First-principles data

With r2SCAN0, we obtain for C26H16Se2 (P21/c) a calculated Eg^dir of 3.628 eV.